Calculated properties

SrPdSi3 (I4mm) by r²SCAN -> absorption cross section per unit volume of a small sphere in water from 400 to 700 nm 15 μm²/μm³, absorption cross section per unit volume of a small sphere in water from 700 to 1350 nm 5.9 μm²/μm³
tetragonal GeNb9Pt4 (I4/mcm) by r²SCAN -> absorption cross section per unit volume of a small sphere in water from 400 to 700 nm 11 μm²/μm³, absorption cross section per unit volume of a small sphere in water from 700 to 1350 nm 3.4 μm²/μm³
monoclinic CaLa2ScTe4 (P2/m) by r2SCAN+rVV10 -> absorption cross section per unit volume of a small sphere in water from 400 to 700 nm 10 μm²/μm³, absorption cross section per unit volume of a small sphere in water from 700 to 1350 nm 25 μm²/μm³
YRhIn4 (Cmcm) by r²SCAN -> absorption cross section per unit volume of a small sphere in water from 400 to 700 nm 14 μm²/μm³, absorption cross section per unit volume of a small sphere in water from 700 to 1350 nm 4.6 μm²/μm³
orthorhombic CuIr3Ti4 (Fmmm) by r²SCAN -> absorption cross section per unit volume of a small sphere in water from 400 to 700 nm 12 μm²/μm³, absorption cross section per unit volume of a small sphere in water from 700 to 1350 nm 4.5 μm²/μm³
tetragonal PPbPd5 (P4/mmm) by r²SCAN -> absorption cross section per unit volume of a small sphere in water from 400 to 700 nm 16 μm²/μm³, absorption cross section per unit volume of a small sphere in water from 700 to 1350 nm 4.2 μm²/μm³
hexagonal AlPd6Sn2 (P-62m) by r²SCAN -> absorption cross section per unit volume of a small sphere in water from 400 to 700 nm 18 μm²/μm³, absorption cross section per unit volume of a small sphere in water from 700 to 1350 nm 8.5 μm²/μm³
tetragonal Rh2SrTa (P4/mmm) by r²SCAN -> absorption cross section per unit volume of a small sphere in water from 400 to 700 nm 15 μm²/μm³, absorption cross section per unit volume of a small sphere in water from 700 to 1350 nm 6.0 μm²/μm³
Y2AgSe (R-3m) by r2SCAN+rVV10 -> absorption cross section per unit volume of a small sphere in water from 400 to 700 nm 24 μm²/μm³, absorption cross section per unit volume of a small sphere in water from 700 to 1350 nm 13 μm²/μm³
cubic FeNp (Fd-3m) by r²SCAN -> absorption cross section per unit volume of a small sphere in water from 400 to 700 nm 8.9 μm²/μm³, absorption cross section per unit volume of a small sphere in water from 700 to 1350 nm 2.4 μm²/μm³
cubic Rh7Sb6Yb4 (Im-3m) by r²SCAN -> absorption cross section per unit volume of a small sphere in water from 400 to 700 nm 18 μm²/μm³, absorption cross section per unit volume of a small sphere in water from 700 to 1350 nm 5.3 μm²/μm³
La2CuZn (P4/mmm) by r²SCAN -> absorption cross section per unit volume of a small sphere in water from 400 to 700 nm 22 μm²/μm³, absorption cross section per unit volume of a small sphere in water from 700 to 1350 nm 6.1 μm²/μm³